[RPBE] Y4C5 in Pbam, No. 55, (110)-oriented surface (remark: on (110), next to Y): energy of H2's fragments side by side in RPBE = -2.33 eV
[RPBE] Sc3Sb2Se in Immm, (010) surface (remark: on (010), next to Sc): energy of H2's fragments side by side in RPBE = 1.25 eV
[RPBE] Na2O in Fm-3m, (111) surface (remark: on (111), next to Na and O): energy of H2's fragments side by side in RPBE = -0.58 eV
[RPBE] Sc6CN2 in C2/m, No. 12, (20-1)-oriented surface (remark: on (20−1), next to Sc): energy of H2's fragments side by side in RPBE = -1.78 eV
[RPBE] YPt4In4 in P63/mmc, (0001) surface (remark: on (0001), next to Pt): energy of H2's fragments side by side in RPBE = 0.20 eV
[RPBE] Fe2Co3Al in P-3m1, No. 164, (10-12)-oriented surface (remark: on (10−12), next to Co and Fe): energy of H2's fragments side by side in RPBE = -1.01 eV
[RPBE] ZnAlSbTe in R3m, No. 160, (11-20)-oriented surface (remark: on (11−20), nearest to Al and Sb): energy of H2's fragments side by side in RPBE = 0.42 eV
[RPBE] NbPdB in Cmcm, No. 63, (010)-oriented surface (remark: on (010), next to Nb and Pd): energy of H2's fragments side by side in RPBE = -0.51 eV